Simulation summary

## a free-standing (100) film of 6 cation layers cut from non-polar orthorhombic (Pbcn) HfO2, indexed on a 4.9 × 5.7 × 5.2 Å cell, at -1.5% biaxial strain, bare
r²SCAN+rVV10 results
remark: not checked against measurements; the k-mesh can miss a band edge
IP (average of both sides): 7.61 eV
electron affinity referenced to the mean vacuum level of the two surfaces: 3.22 eV
calculated energy gap (counting any surface states): 4.38 eV

## unsupported 7-cation-layer (100) slab cleaved from ferroelectric o-ZrO₂ (Pca21), polar c axis, bare surfaces
one-shot HSE06 on r²SCAN+rVV10 orbitals and geometries results
remark: not checked against measurements; the k-mesh can miss a band edge
IP (average of both sides): 8.34 eV
electron affinity referenced to the mean vacuum level of the two surfaces: 3.12 eV
calculated energy gap (counting any surface states): 5.22 eV

## unsupported 8-cation-layer (011) slab cleaved from ferroelectric o-Hf₀.₅Zr₀.₅O₂ (Pca21), polar axis c, Hf and Zr in alternate planes, with 1 × (O²⁻ added on the positive face and O²⁻ taken off on the negative face) per 37 Å² cell
HSE06 on r²SCAN+rVV10 geometries results
remark: this method missed its lab check; it may have no barrier to the lower form; only metastable; the k-mesh can miss a band edge
bulk-based ionization potential (IP) of the positive polar face: 7.95 eV
ionisation potential from the bulk valence band maximum at the negatively polarised face: 6.35 eV